crystal, space group, case, method, remark, electron effective mass [m_e]
rhombohedral ordered AlP0.5As0.5, R3m, -, r²SCAN, -, 0.32
monoclinic Al3AsGa3P5, Cm, -, AM05, doubtful, 0.35
MgZnSi2O6, R3, -, r²SCAN, -, 0.40
monoclinic Al2As5GaIn2, C2, -, vdW-DF, doubtful: the gap is so narrow that the bands may be inverted, 0.02
monoclinic Cu2InO16ScW4, C2, -, GGA-PBE, doubtful, 2.71
tetragonal Mg3O5Si, P4/nmm, -, GGA-PBE, -, 0.37
triclinic S6Se3TeZn10, P1, -, GGA-PBEsol, -, 0.13
monoclinic Al3B2GaN6, Cm, -, vdW-DF-cx, -, 0.40
orthorhombic ordered AlAs0.5Sb0.5, Pmm2, -, GGA-PBEsol, -, 0.22
tetragonal Br3ClO4Y4, I4mm, -, GGA-PBE, -, 0.60
monoclinic Lu2NbO8Ta, P2, -, GGA-PBE, doubtful, 3.57
monoclinic I4S3Sb4Se, Pm, -, PBE+D3(BJ), -, 0.41
H5As3O10, P-1, "sheet, 2 layers", PBEsol+D3(BJ), -, 0.68
monoclinic Hf2S3Se3Zr, Cm, -, vdW-DF-C09, doubtful, 0.49
CrOCl, Pmmn, "sheet, 2 layers", r²SCAN, -, 1.16
orthorhombic antimony(III) telluride, Pnma, -, DFT-LDA, -, 0.08
monoclinic Cd4HgMgS5Se, Cm, -, r²SCAN, -, 0.15
rhombohedral potassium bismuthate, R-3, -, GGA-PBE, -, 0.49
monoclinic MgS3SeZn3, Pm, -, TASK, -, 0.25
cubic ordered AlAs0.25P0.75, P-43m, -, AM05, -, 0.30
monoclinic Hf2MoO10W, Pm, -, PBE+U, -, 2.25
tetragonal CdO4Pb3, P4mm, "2D slab, 2-layer-thick film", rev-vdW-DF2, -, 0.48
monoclinic chromium thiophosphate, C2/m, "2D slab, 2-layer-thick film", r2SCAN+rVV10, -, 0.67
monoclinic AuO4Sb, C2/c, -, GGA-PBE, doubtful, 0.88
orthorhombic Ga2Se3TeTl2, Fmm2, -, PW91, doubtful: the gap is so narrow that the bands may be inverted, 0.36
Rb3Ge3Br2ClI6, Cm, -, GGA-PBEsol, -, 0.12
rhombohedral GaInO6Sc2, R3, -, GGA-PBEsol, -, 0.43
monoclinic O7Sc2SiTi, Cm, -, GGA-PBEsol, doubtful, 3.40
orthorhombic ordered In0.4Al0.6Sb, Imm2, -, rev-vdW-DF2, -, 0.03
trigonal Cd2MgS4Zn, P3m1, -, GGA-PBEsol, -, 0.16
LiCa3MgB3N6, R-3m, -, GGA-PBEsol, -, 0.39
monoclinic AlInN6Sc4, C2/m, -, GGA-PBEsol, -, 0.40